First-principles data

compound  space group  system  method  remark  frequency of the lowest Γ-point optical mode (negative values denote imaginary frequencies) [cm⁻¹]
Mo$_{2}$SnS$_{5}$Te  P3m1, #156  -  rev-vdW-DF2  -  17.49
TiPb$_{2}$SiO$_{6}$  P4/mmm, #123  -  MACE-MPA-0 (machine-learned potential)  -  -314.9
Ti$_{4}$Ge$_{2}$SnPb  P2/m, #10  -  GGA-PBEsol  -  39.67
palladium platinum antimonide PdPt$_{2}$Sb$_{2}$  R$\bar{3}$m, #166  -  SevenNet-0 (machine-learned potential)  -  55.75
W-Al-Cu compound WAlCu  I4mm, #107  -  PET-OMat-S (machine-learned potential)  -  127.7
zirconium tantalum germanide Zr$_{5}$TaGe$_{4}$  P4/m, #83  -  PET-OMAD-S (machine-learned potential)  -  98.41
C$_{4}$H$_{6}$N$_{4}$O$_{4}$  R$\bar{3}$, #148  at 2 GPa  rVV10  -  52.55
indium molybdenum tungsten nitride In$_{2}$MoWN$_{6}$  R3, #146  -  PET-OMat-S (machine-learned potential)  -  122.1
strontium vanadium oxide Sr$_{3}$V$_{2}$O$_{8}$  C2, #5  -  PET-OMAD-S+D3(BJ) (machine-learned potential)  -  -52.25
Ta-Pt-Al compound Ta$_{6}$PtAl  Pm$\bar{3}$, #200  -  MACE-MPA-0 (machine-learned potential)  -  72.24
YbMn2Pb2  I4/mmm  -  MACE-MPA-0 (machine-learned potential)  not the ground state  39.06
TlSiP  R3m, #160  -  optB88-vdW  -  28.14